Calculated properties

Task: estimate the DFT (PBEsol) result for Sc6CdB2Sb (P4/mmm) (on the lattice of Sc6InB2Sb).
Answer: mean distance to the nearest neighbour 2.484 Å and mean distance from the Cd site to its 12 nearest neighbours 3.248 Å

Q: What does DFT (PBEsol) give for Pt2TlZn (P4/mmm) (with the lattice vectors of Pt2CdZn)?
A: The mean distance to the nearest neighbour is 2.666 Å and the mean distance from the Tl site to its 12 nearest neighbours is 2.899 Å.

Task: estimate the DFT (PBE) result for ordered Hf0.75Zr0.25O2 (P-4m2) (under biaxial strain of -3% in the (001) plane, other dimensions fixed).
Answer: mean distance to the nearest neighbour 2.053 Å and longest distance from O to its first shell of neighbours 2.054 Å

Task: estimate the rev-vdW-DF2 result for Ge2SbGaTe5 (P3m1) (under uniaxial strain of +2.4% in the [0001] direction, other dimensions fixed).
Answer: mean distance to the nearest neighbour 2.933 Å, shortest distance from Sb to its first shell of neighbours 3.007 Å and longest distance from Sb to its first shell of neighbours 3.191 Å

Task: estimate the PBE+D3(BJ) result for WMo3S5Se3 (Pm) ([010]–[001] shear strain: +6.75%).
Answer: mean distance to the nearest neighbour 2.428 Å, shortest distance from Mo to its first shell of neighbours 2.394 Å and longest distance from Mo to its first shell of neighbours 2.529 Å

Task: estimate the rVV10 result for SnCdSeTe (R3m) (on the lattice of SnGeSeTe).
Answer: mean distance to the nearest neighbour 2.979 Å and mean distance from the Cd site to its 6 nearest neighbours 3.023 Å

Q: What does DFT (r2SCAN) give for Sn2Si7C (P1) (under biaxial strain of +2.4% in the (001) plane, other dimensions fixed)?
A: The mean distance to the nearest neighbour is 2.266 Å, the shortest distance from Si to its first shell of neighbours is 1.930 Å and the longest distance from Si to its first shell of neighbours is 2.620 Å.

Q: What does r2SCAN+D3(BJ) give for α-Sb2O3 (under biaxial strain of +1% in the (001) plane, other dimensions fixed)?
A: The mean distance to the nearest neighbour is 1.987 Å, the shortest distance from Sb to its first shell of neighbours is 1.986 Å and the longest distance from Sb to its first shell of neighbours is 1.988 Å.

Task: estimate the DFT (PBEsol) result for Pd3CoB4 (Pm) (with the lattice vectors of Fe3CoB4).
Answer: mean distance to the nearest neighbour 1.904 Å and mean distance from the Pd site to its 7 nearest neighbours 2.145 Å

Q: What does DFT (PBEsol) give for Sn2BiTaO6 (P4/mmm) (with the lattice vectors of Pb2BiTaO6)?
A: The mean distance to the nearest neighbour is 2.222 Å and the mean distance from the Sn site to its 12 nearest neighbours is 2.985 Å.

Task: estimate the DFT (PBEsol) result for ordered ZnSe0.875Te0.125 (R3m) (under uniaxial strain of +1.5% in the [0001] direction, other dimensions fixed).
Answer: mean distance to the nearest neighbour 2.468 Å, shortest distance from Se to its first shell of neighbours 2.445 Å and longest distance from Se to its first shell of neighbours 2.467 Å

Q: What does PBE+D3(BJ) give for WMoS3Se (P3m1) (+2.25% shear strain between [1-100] and [11-20])?
A: The mean distance to the nearest neighbour is 2.417 Å, the shortest distance from Se to its first shell of neighbours is 2.511 Å and the longest distance from Se to its first shell of neighbours is 2.527 Å.

Task: estimate the DFT (PBE) result for ZnSnPAs (I212121) (under biaxial strain of -3% in the (001) plane, other dimensions fixed).
Answer: mean distance to the nearest neighbour 2.416 Å, shortest distance from Zn to its first shell of neighbours 2.347 Å and longest distance from Zn to its first shell of neighbours 2.441 Å

Task: estimate the DFT (PBEsol) result for HfZr2Ti2N5 (R3m) (under biaxial strain of +1.5% in the (0001) plane, other dimensions fixed).
Answer: mean distance to the nearest neighbour 2.213 Å, shortest distance from N to its first shell of neighbours 2.156 Å and longest distance from N to its first shell of neighbours 2.303 Å

Task: estimate the DFT (PBEsol) result for InSc2BN4 (Cm) (under biaxial strain of +1.5% in the (010) plane, other dimensions fixed).
Answer: mean distance to the nearest neighbour 1.843 Å, shortest distance from Sc to its first shell of neighbours 2.030 Å and longest distance from Sc to its first shell of neighbours 2.405 Å

Q: What does DFT (r2SCAN) give for an ultrathin sheet of Hf2TeSeS2 (+1.5% equibiaxial in-plane strain)?
A: The mean distance to the nearest neighbour is 2.624 Å, the height between the outermost atoms is 3.713 Å, the shortest distance from Se to its first shell of neighbours is 2.665 Å and the longest distance from Se to its first shell of neighbours is 2.696 Å.

Task: estimate the DFT (PBEsol) result for LuGa2AlO6 (Cm) (on the lattice of ScGa2AlO6).
Answer: mean distance to the nearest neighbour 1.897 Å and mean distance from the Lu site to its 6 nearest neighbours 2.135 Å

Task: estimate the DFT (PBE) result for Na3PO4 (I-42m) (on the lattice of Na3VO4).
Answer: mean distance to the nearest neighbour 1.887 Å and mean distance from the P site to its 4 nearest neighbours 1.575 Å

Q: What does DFT (r2SCAN) give for RuNi (P4/mmm) (+1.5% shear strain between [001] and [100])?
A: The mean distance to the nearest neighbour is 2.561 Å, the shortest distance from Ni to its first shell of neighbours is 2.561 Å and the longest distance from Ni to its first shell of neighbours is 2.589 Å.

Task: estimate the DFT (PBEsol) result for Sr2MnAlO6 (P4/mmm) (with the lattice vectors of Sr2MnFeO6).
Answer: mean distance to the nearest neighbour 2.034 Å and mean distance from the Al site to its 6 nearest neighbours 1.918 Å

Q: What does DFT (PBEsol) give for GeY2S4 (I-4m2) (with the lattice vectors of GeSb2S4)?
A: The mean distance to the nearest neighbour is 2.673 Å and the mean distance from the Y site to its 6 nearest neighbours is 2.695 Å.

Q: What does PBE+D3(BJ) give for ordered GaTe0.25Se0.75 (P3m1) ([1-100]–[0001] shear strain: +2.25%)?
A: The mean distance to the nearest neighbour is 2.491 Å, the shortest distance from Te to its first shell of neighbours is 2.619 Å and the longest distance from Te to its first shell of neighbours is 2.623 Å.

Q: What does DFT (PBEsol) give for Y2InGaO6 (P-6m2) (under biaxial strain of +1% in the (10-10) plane, other dimensions fixed)?
A: The mean distance to the nearest neighbour is 2.071 Å, the shortest distance from In to its first shell of neighbours is 2.083 Å and the longest distance from In to its first shell of neighbours is 2.145 Å.

Q: What does DFT (LDA) give for ordered Ga0.8Al0.2P (R3m) (under biaxial strain of -2.25% in the (0001) plane, other dimensions fixed)?
A: The mean distance to the nearest neighbour is 2.301 Å, the shortest distance from Ga to its first shell of neighbours is 2.299 Å and the longest distance from Ga to its first shell of neighbours is 2.318 Å.